As4Ga3In3Sb2 (Pmm2, orthorhombic), Va(In)^× defect (site 2 of 3), 24-atom cell / PBEsol / computed electronic gap between occupied and empty levels: 0.000 eV
BiSbSe2Te (R3m, rhombohedral), 2D sheet, 1 layer / HSE06@PBE / E_vac − E_CBM: 4.51 eV
F16GeSiSr4 (C2/m, monoclinic) / PBEsol+D3 (remark: doubtful: it includes the strain energy of another functional's geometry) / heat of formation: -3.59 eV per atom
TaW4Mo4 (I4/mmm), (100) surface, 14.2 Å film / r2SCAN / surface formation energy: 3.91 J m⁻²
Mo2Se3Te (R3m), neutral Te vacancy, 24-atom cell, from the pure elements / vdW-DF-cx (remark: doubtful: it includes the strain energy of another functional's geometry) / formation energy: 2.27 eV
GaLiSe4Zn2 (I-42m, tetragonal), Sn(Ga) defect, 1 in 4 / HSE06 / substitution energy: 1.89 eV
Ge4PtRu3Zr4 (Pm, monoclinic) / PET-OMat-S (machine-learned potential) / heat of formation: -0.80 eV per atom
AlCr4Te8 (F-43m, cubic) / SCAN+rVV10 / density of states N(E) averaged over approximately EF ± 0.4 eV: 0.265 states/eV per atom / spin polarisation of the electronic states near the Fermi level: 50.95 % / largest on-site spin moment: 3.299 μB
Al2GaN3(100) surface (I-4m2, tetragonal), 6.3 Å film / r2SCAN / VBM depth below vacuum: 5.90 eV
alpha-Li7N4V, Va(Li)^× defect (next to 5 Li, 4 N and 1 V), 48-atom cell, from the pure elements / r2SCAN+D3(BJ)-ATM (remark: doubtful: it includes the strain energy of another functional's geometry) / formation energy: 2.98 eV
SiSn (P3m1), neutral Si vacancy (site 1 of 4), 32-atom cell, Sn-rich / r2SCAN / formation energy: 1.91 eV
N7Nb4Zr3 (Cm, monoclinic), Va(N)^× defect (site 7 of 7), 42-atom cell / MS-PBEl / density of states N(E) averaged over approximately EF ± 0.4 eV: 0.312 states/eV per atom